Calculated properties

| formula | theory | N-H bond length in the transition state (breaking bond) [angstrom] | TS imaginary mode frequency with a frozen slab (absolute value) [cm-1] | net QTAIM charge on the adsorbate in the transition state [e] | zero-point energy correction to the forward activation energy [eV] |
|---|---|---|---|---|---|
| elementary step NH2N* → NHN* + H* on β-Mo2N(001) (Mo/N termination) | rev-vdW-DF2 | 1.37 | 1205 | -1.03 | -0.17 |